DFT results

KHSe3 (space group P-1, No. 2) by HSE06 → calculated energy band gap 1.82 eV